First-principles data

crystal; symmetry; case; theory; remark; result
AlH(CH3)2 adsorbed on Al-terminated θ-CuAl2(001) precovered with 2.2 acac per nm²; -; 1.83 nm² cell, acac: acetylacetonate; rev-vdW-DF2; "the surface itself rearranges; the layer rearranges into a lower form than its reference"; "Bader charge on the adsorbate (net) -0.38 e; adsorbate-induced work function change -0.01 eV; highest unscaled harmonic adsorbate frequency ω_max 3028 cm⁻¹"
amorphous WO3, OH coverage 4.1 nm⁻² (native WOx model); -; "tetrakis(dimethylamido)hafnium adsorbed on a full inhibitor layer of acetic acid (bound by AcOH + OH* → C2H3O2* + H2O; 3.4 per nm²), less one molecule per cell,, supercell area of 1.46 nm²"; transition-state theory on r2SCAN+rVV10; "not checked against measurements; one patch of a glass that a learned potential made; with estimated vibrations"; "Arrhenius parameter E_a of molecular desorption at 250 °C 1.51 eV; log₁₀ of the Arrhenius prefactor for desorption of the intact molecule, in s⁻¹, at 250 °C 22.4; log10(k_des/s⁻¹) for molecular desorption at 150 °C 4.5; log10(k_des/s⁻¹) for molecular desorption at 250 °C 7.9; log10(k_des/s⁻¹) for molecular desorption at 350 °C 10.2"
wurtzite AlN with Ca on 25% of the cation sites and Hf on 25% of the cation sites; -; stress-free, one quasi-random Al24Ca12Hf12N48 cell; r2SCAN+rVV10; -; "effective CN of N 3.3; average length of bonds to N 1.975 angstrom"
interstitially incorporated O2 molecule in underdense amorphous InGaZnO4 (density 5.53 g cm⁻³); -; site: beside a void, form at q = 0: triplet O2, metal bonds: none on either O, E_C − E_F = 0 eV, reference: O2(g); HSE06 hybrid DFT; "a learned potential made the glass; not checked against measurements, and a related check on crystals missed; without dispersion; one site in one model"; E_form, charge state -1 -0.59 eV
zirconium oxide; Pca2_1; Co_i, μ_i = μ_i(pure element) for every species; HSE06 hybrid DFT; "a lower state may be missing; a hybrid suits this metal reservoir poorly; not checked against measurements"; "defect formation enthalpy with the Fermi energy at midgap 1.75 eV; stable charge state q at midgap E_F 2 e; ΔE_f(q = +4) with the Fermi energy at the VBM -5.75 eV; ΔE_f(q = +3) with the Fermi energy at the VBM -5.49 eV; ΔE_f(q = +2) with the Fermi energy at the VBM -3.77 eV; ΔE_f(q = +1) with the Fermi energy at the VBM -0.90 eV"
SiCl3⁺ + OH + 2e⁻ channel in electron ionization of gas-phase SiCl3(OH); -; -; r2SCAN-D4//ωB97X-D3(BJ); not checked against measurements; minimum energy thermochemically required for the reaction at 0 K 13.25 eV
3C-SiC:Sb (F-43m, 1.56% of Si sites, [Sb] = 7.6×10²⁰ cm⁻³); -; periodic dopants in charge state q = 0, undoped lattice parameters from r2SCAN, w/o SOC; r2SCAN meta-GGA; the same calculation in HSE06 missed its lab check; "rigid-band conductivity effective mass of the pure host at the same free-electron density 0.343 m0; unscreened intraband plasma energy ħω_p of the dopant-free host with the Fermi level rigidly shifted to the same electron density 1.74 eV"
H-covered Si(001)-2×1; -; "reaction AsH3(g) + H* → AsH2* + H2(g) (exchange with a surface group; the two bonds swap partners) at a surface Ge atom next to Si, 2.36 nm² cell"; r2SCAN+rVV10; not checked against measurements; "ΔE_ads before reaction (negative if bound) -0.18 eV; reaction energy from separated reactants to separated products -0.49 eV; reaction energy from separated reactants to adsorbed products, before desorption -0.51 eV; desorption energy of the gaseous product 0.02 eV"
TiN(111) slab capped by a complete O plane in place of the next N plane, with one O–H bond per three capping O atoms; -; Ru atom (bonded to 4 O) of intact adsorbed RuO4, coverage = 1.08/nm2; r2SCAN on r2SCAN+rVV10 geometries; "an idealized termination; partly dissociated, with a bond stretched by over 18%; a bond of the surface opens"; "Bader effective charge of ruthenium in the ground state 1.50 e; Bader atomic charge q(Ru) in the core-hole final state, hole charge counted 1.14 e; Bader electron gain ΔN of the adsorbate in response to core ionization (overestimates the transferred charge) 1.04"
α-quartz SiO2; P3221; S on O's site next to a vacancy of O, net spin 1 μB at charge +1 and 0 μB at charge 0, in a metastable form at charge +1; r2SCAN meta-GGA; "one charge is never the lowest (negative U); such barriers missed their lab check, and real ones can be far lower"; "classical thermal barrier for hole capture from the 1D configuration-coordinate model, starting charge state 0 0.00 eV; ΔE_b for h⁺ capture (Marcus), initial charge state 0 0.00 eV"
second transition state for Si–N bond breaking in aqueous SiCN etching by H2O with the aid of H3PO4 (cluster model Si(CH3)(OH)2-NHSiH3); -; "3 further explicit waters, etchant at 1 mol/L, associative path; at this point: Si-N breaks and H transfer"; B3LYP-D4/C-PCM; -; "Si–N distance to the leaving group 2.373 angstrom; magnitude of the imaginary vibrational frequency 124 cm⁻¹"
Ti⁺ + SH + 2e⁻ product channel in the electron ionization of gas-phase Ti(SH); -; -; PBE0-D3(BJ)//ωB97X-D3(BJ); not checked against measurements; minimum energy thermochemically required for the reaction at 0 K 9.92 eV
single gas-phase pair of neutral Be and Cs atoms; -; Φ = V/V_C, with V_C the bare-nucleus Coulomb repulsion, lowest electronic state found; scalar-relativistic r2SCAN; not checked against measurements; "interatomic screening function at 1.5 Å separation 0.00492; interatomic screening function at 1.6 Å separation 0.00377; interatomic screening function at 1.8 Å separation 0.00234; interatomic screening function at 2 Å separation 0.00162; interatomic screening function at 2.2 Å separation 0.00114; interatomic screening function at 2.4 Å separation 0.000654"
the reaction CO2* → CO* + O* on Ru(0001); -; -; harmonic transition-state theory on RPBE//rev-vdW-DF2; -; "lg(k_rev/s⁻¹) at 300 °C, site-normalised, unit coverages -1.8; log10 of the fraction of gas-phase collisions with the surface that lead to reaction at 300 °C -7.4"
β-Si3N4(0001) with 6.0 OH/nm² and 6.0 NH/nm²; -; "reaction O-[C3H9Si]* + HfCl4 → O-HfCl3* + [C3H9Si]Cl at a full inhibitor layer of (dimethylamino)trimethylsilane (bound by SiMe3(NMe2) + H* → SiC3H9* + C2H7N; 2.0 per nm²), less one molecule per cell,, in-plane cell area 1.50 nm², pressure of the gas 10 Pa"; transition-state theory on rev-vdW-DF2//r2SCAN+rVV10; "not checked against measurements; the slab has a lower form; with estimated vibrations"; "log10 of the net turnover frequency in s⁻¹ at 150 °C, neglecting competing reactions -27.5; log10 of the net turnover frequency in s⁻¹ at 250 °C, neglecting competing reactions -19.8; log10 of the net turnover frequency in s⁻¹ at 350 °C, neglecting competing reactions -15.7"
gas-phase reaction TaCl2(OH)3 → TaCl2(OH)2 + OH; -; -; PBE0-D3(BJ); -; "d(Ta-O) to the leaving ligand in the reactant 1.897 angstrom; Wiberg-Mayer bond order to the leaving group (total) 1.00; relaxed force constant of the dissociating bond 334 N/m; Bader charge of the leaving ligand in the reactant -0.57 e; D_e (frozen fragment geometries) 515 kJ/mol"